Within r2SCAN meta-GGA, Ag3Au2Ga (space group Pmm2) is found to have a minimum Ag–Ga interatomic distance of 2.63 angstrom, a closest Ag–Ag contact distance of 2.70 angstrom and a closest Au–Au contact distance of 2.81 angstrom. Ba1 Ga2 Ru1 Zn1 (space group P4/mmm) was studied in r2SCAN meta-GGA, where its minimum Ru–Ga interatomic distance equals 2.40 angstrom, its minimum Ru–Zn interatomic distance equals 2.47 angstrom and its minimum Ba–Zn interatomic distance equals 3.40 angstrom. CsPu(PO4)2 (space group P-3) was studied in r2SCAN+U, where its minimum P–O interatomic distance equals 1.48 angstrom, its minimum Pu–O interatomic distance equals 2.14 angstrom and its minimum Cs–O interatomic distance equals 3.20 angstrom. Within r2SCAN meta-GGA, Ga2 Pt1 Sc6 (space group Immm) is found to have a closest Ga–Ga contact distance of 2.43 angstrom, a minimum Sc–Ga interatomic distance of 2.67 angstrom and a minimum Sc–Pt interatomic distance of 2.82 angstrom. Al2 Au5 Mn1 (space group Pbam) was studied in r2SCAN meta-GGA, where its minimum Au–Al interatomic distance equals 2.67 angstrom and its minimum Mn–Au interatomic distance equals 2.68 angstrom. C6H8Cl3NO (space group P2_1/c) was studied in r2SCAN+rVV10, where its minimum H–O interatomic distance equals 0.98 angstrom, its minimum H–N interatomic distance equals 1.04 angstrom, its minimum C–H interatomic distance equals 1.08 angstrom, its closest C–C contact distance equals 1.39 angstrom, its minimum C–Cl interatomic distance equals 1.73 angstrom and its minimum H–Cl interatomic distance equals 2.05 angstrom. Bi2 Ca5 (space group C2/c) was studied in r2SCAN+rVV10, where its minimum Ca–Bi interatomic distance equals 3.17 angstrom. C1 Te3 Ti3 (space group P2_1/m) was studied in r2SCAN meta-GGA, where its minimum Ti–C interatomic distance equals 2.08 angstrom and its minimum Ti–Te interatomic distance equals 2.66 angstrom. Cu1 Ni1 Sn4 (space group P4/mmm) was studied in r2SCAN meta-GGA, where its minimum Ni–Sn interatomic distance equals 2.72 angstrom and its minimum Cu–Sn interatomic distance equals 2.76 angstrom. Within r2SCAN meta-GGA, Ba3 O6 Y2 (space group Pbam) is found to have a minimum Y–O interatomic distance of 2.11 angstrom and a minimum Ba–O interatomic distance of 2.57 angstrom. Within r2SCAN meta-GGA, Hf1 Pt1 Y1 (space group Pnma) is found to have a minimum Hf–Pt interatomic distance of 2.65 angstrom and a minimum Y–Pt interatomic distance of 2.87 angstrom. Within r2SCAN meta-GGA, Au1 Hf5 Ru4 (space group P4/mmm) is found to have a minimum Hf–Ru interatomic distance of 2.79 angstrom and a minimum Hf–Au interatomic distance of 2.96 angstrom. Within r2SCAN meta-GGA, C1 Rh3 Sc1 (space group Pm-3m) is found to have a minimum Rh–C interatomic distance of 2.03 angstrom and a minimum Sc–Rh interatomic distance of 2.88 angstrom. As1 Cl13 Nb1 P1 (space group Cmc2_1) was studied in r2SCAN+rVV10, where its minimum P–Cl interatomic distance equals 1.95 angstrom, its minimum As–Cl interatomic distance equals 2.19 angstrom and its minimum Nb–Cl interatomic distance equals 2.35 angstrom. BiSb2 (space group C2/m) was studied in r2SCAN+rVV10, where its closest Sb–Sb contact distance equals 2.83 angstrom and its minimum Bi–Sb interatomic distance equals 2.96 angstrom. Cl7 Cs3 V1 (space group P4/mbm) was studied in r2SCAN+U+rVV10, where its minimum V–Cl interatomic distance equals 2.31 angstrom and its minimum Cs–Cl interatomic distance equals 3.42 angstrom. Within r2SCAN meta-GGA, Ag1 S1 Se1 Y1 (space group R-3m) is found to have a minimum Y–S interatomic distance of 2.67 angstrom and a minimum Ag–Se interatomic distance of 2.73 angstrom. Within r2SCAN meta-GGA, Pr3Tl (space group Pm-3m) is found to have a closest Pr–Pr contact distance of 3.56 angstrom and a minimum Pr–Tl interatomic distance of 3.56 angstrom. Within r2SCAN meta-GGA, B4 Ir4 Pu1 (space group P4_2/n) is found to have a closest B–B contact distance of 1.86 angstrom, a minimum Ir–B interatomic distance of 2.09 angstrom and a minimum Pu–B interatomic distance of 2.88 angstrom. Eu3Ga2P4 (space group C2/c) was studied in r2SCAN meta-GGA, where its minimum Ga–P interatomic distance equals 2.37 angstrom and its minimum Eu–P interatomic distance equals 2.90 angstrom. Co1 Hg1 Np1 O6 (space group C2/c) was studied in r2SCAN+U, where its minimum Co–O interatomic distance equals 1.89 angstrom, its minimum Np–O interatomic distance equals 1.95 angstrom and its minimum Hg–O interatomic distance equals 2.03 angstrom. Within r2SCAN+rVV10, Ag1 Cl4 Cs1 Cu2 (space group I222) is found to have a minimum Cu–Cl interatomic distance of 2.12 angstrom, a minimum Ag–Cl interatomic distance of 2.60 angstrom and a minimum Cs–Cl interatomic distance of 3.44 angstrom. Within r2SCAN meta-GGA, As3 C1 Se4 Y8 (space group R-3m) is found to have a minimum Y–C interatomic distance of 2.61 angstrom, a minimum Y–As interatomic distance of 2.82 angstrom and a minimum Y–Se interatomic distance of 2.91 angstrom. Within r2SCAN meta-GGA, Ac1 Fe1 N5 Th2 (space group I4/mcm) is found to have a minimum Fe–N interatomic distance of 1.86 angstrom, a minimum Th–N interatomic distance of 2.38 angstrom and a minimum Ac–N interatomic distance of 2.85 angstrom.